BaAgSi₃ [I4mm]
functional: AM05
DOS near EF (about ±0.2 eV): 0.230 states/eV per atom

Pt2Te [P63/mmc]
functional: vdW-DF-cx
DOS near EF (about ±0.2 eV): 0.485 states/eV per atom

ε-tricobalt nitride, biaxial ε∥ = -0.75%, (11-20) plane
functional: HISS
remark: doubtful: the cell isn't fully relaxed
DOS near EF (about ±0.2 eV): 0.187 states/eV per atom
spin polarization near EF: -20.59 %
maximum site-projected spin moment: 2.407 Bohr magnetons
strain energy: -47.72 meV per atom
average of the two in-plane principal stresses (tension taken as positive): 7.172 GPa

Ti₃S₂Se₃Te [P3m1]
functional: PBEsol
DOS near EF (about ±0.2 eV): 0.373 states/eV per atom

TiNb₂N [P4/nmm], using the HfNb₂N cell parameters
functional: TM
DOS near EF (about ±0.2 eV): 0.730 states/eV per atom

B19 MoIr
functional: vdW-DF2
DOS near EF (about ±0.2 eV): 0.793 states/eV per atom
Fermi velocity averaged over the Fermi surface: 5.112 10⁵ m/s

MAX-phase Zr₂InN, ε_[0001] = -0.75%, uniaxial
functional: PBEsol
DOS near EF (about ±0.2 eV): 0.412 states/eV per atom
strain energy: 0.516 meV per atom
uniaxial stress (tension positive): -1.268 GPa

Sc3Rh2 [P-3m1], on the lattice of Sc3Pt2
functional: PBEsol
DOS near EF (about ±0.2 eV): 0.767 states/eV per atom
Drude plasma energy ħω_p averaged over directions: 3.703 eV
free-carrier plasma energy in the ab plane: 3.350 eV
c-axis unscreened plasma energy: 4.323 eV
(ρλ)_avg over directions: 14.41 10⁻¹⁶ Ω m²
ab-plane ρ × λ: 18.23 10⁻¹⁶ Ω m²

VTi₂SiC₄ [P3m1], using the WTi₂SiC₄ cell parameters
functional: TM
remark: doubtful: the cell isn't fully relaxed
DOS near EF (about ±0.2 eV): 0.413 states/eV per atom

ZrPdNiGa [F-43m], using the ZrPdNiSn cell parameters
functional: r2SCAN+rVV10
DOS near EF (about ±0.2 eV): 0.729 states/eV per atom
Fermi velocity averaged over the Fermi surface: 3.732 10⁵ m/s
maximum site-projected spin moment: 0.000 Bohr magnetons

Ba₃Ca [Fm-3m], using the Ba₃Sr cell parameters
functional: AM05
DOS near EF (about ±0.2 eV): 1.677 states/eV per atom

Ni3In2Bi [P-6m2]
functional: PBEsol
remark: doubtful
DOS near EF (about ±0.2 eV): 0.435 states/eV per atom

L12 MnNi₃
functional: r²SCAN
DOS near EF (about ±0.2 eV): 0.482 states/eV per atom
Fermi velocity averaged over the Fermi surface: 4.689 10⁵ m/s
spin polarization near EF: -24.60 %
maximum site-projected spin moment: 3.620 Bohr magnetons
experiment: ordered moment = 3.2 μB (for Mn, ordered alloy)

La₂InCu [Fm-3m], using the La₂AgCu cell parameters
functional: LDA
DOS near EF (about ±0.2 eV): 1.101 states/eV per atom
Fermi velocity averaged over the Fermi surface: 2.961 10⁵ m/s

Ta₂CrIr [P4/mmm], (001) plane strained biaxially by -3.6%, remaining dimensions unchanged
functional: r²SCAN
DOS near EF (about ±0.2 eV): 0.541 states/eV per atom
Fermi velocity averaged over the Fermi surface: 4.225 10⁵ m/s
strain energy: 70.30 meV per atom
average of the two in-plane principal stresses (tension taken as positive): -22.39 GPa

HfTi₂NbN₄ [Pmm2]
functional: OFR2
DOS near EF (about ±0.2 eV): 0.441 states/eV per atom

ScCu₂Zn [Fm-3m], using the ScAu₂Zn cell parameters
functional: r2SCAN+D3(BJ)-ATM+SOC
DOS near EF (about ±0.2 eV): 0.640 states/eV per atom
Fermi velocity averaged over the Fermi surface: 5.107 10⁵ m/s

Mo2IrSi3 [P4/mmm], +3% biaxial strain in the (110) plane
functional: LDA (VWN)
DOS near EF (about ±0.2 eV): 0.670 states/eV per atom

Cu₂Ag [Cmcm], using the Cu₂In cell parameters
functional: LDA
DOS near EF (about ±0.2 eV): 0.317 states/eV per atom

TiPdGe [P-62m], biaxial ε∥ = +2.4%, (0001) plane
functional: rSCAN
DOS near EF (about ±0.2 eV): 0.364 states/eV per atom

WC-type MoN [P-6m2]
functional: LDA+SOC
DOS near EF (about ±0.2 eV): 0.550 states/eV per atom
Fermi velocity averaged over the Fermi surface: 6.202 10⁵ m/s

Cu3Au-type TaIr₃, at 2 gigapascals
functional: LDA
DOS near EF (about ±0.2 eV): 0.356 states/eV per atom
Fermi velocity averaged over the Fermi surface: 6.312 10⁵ m/s

MnRh₂Ga [Fm-3m], ε_[001] = -1.5%, uniaxial
functional: PBEsol
DOS near EF (about ±0.2 eV): 0.615 states/eV per atom
Fermi velocity averaged over the Fermi surface: 2.185 10⁵ m/s
spin polarization near EF: 86.99 %
maximum site-projected spin moment: 3.402 Bohr magnetons
strain energy: 1.852 meV per atom
uniaxial stress (tension positive): -2.957 GPa

YRu2Cu2C [P4/mmm], on the lattice of YRu2Zn2C
functional: r²SCAN
DOS near EF (about ±0.2 eV): 0.767 states/eV per atom
Drude plasma energy ħω_p averaged over directions: 3.408 eV
free-carrier plasma energy in the ab plane: 3.300 eV
c-axis unscreened plasma energy: 3.616 eV
(ρλ)_avg over directions: 13.32 10⁻¹⁶ Ω m²
ab-plane ρ × λ: 13.51 10⁻¹⁶ Ω m²

RuNi₄Al₅ [P4/mmm]
functional: r2SCAN+rVV10
DOS near EF (about ±0.2 eV): 0.460 states/eV per atom

Ga₂Al [C2/m]
functional: PBEsol
DOS near EF (about ±0.2 eV): 0.375 states/eV per atom
Fermi velocity averaged over the Fermi surface: 12.32 10⁵ m/s
Drude plasma energy ħω_p averaged over directions: 10.71 eV
(ρλ)_avg over directions: 6.332 10⁻¹⁶ Ω m²

PtAsO₂F₆ [Cmmm]
functional: rev-vdW-DF2
DOS near EF (about ±0.2 eV): 0.546 states/eV per atom
spin polarization near EF: -75.08 %
maximum site-projected spin moment: 0.408 Bohr magnetons

Ta3W2Ru [P4/mmm]
functional: r²SCAN
DOS near EF (about ±0.2 eV): 0.484 states/eV per atom

CGe₇ [P3m1]
functional: GFN1-xTB (tight binding)
DOS near EF (about ±0.2 eV): 0.165 states/eV per atom

Ti6AgTe2 [P-62m]
functional: SG4
remark: doubtful: the average over energy may be far from the value at the Fermi level itself, and can even change the other way
DOS near EF (about ±0.2 eV): 0.833 states/eV per atom

In₂AlGaSe₄ [I-42m]
functional: HISS
DOS near EF (about ±0.2 eV): 0.040 states/eV per atom

silver selenogallate (AgGaSe₂) [Pmn2₁]
functional: LDA
DOS near EF (about ±0.2 eV): 0.065 states/eV per atom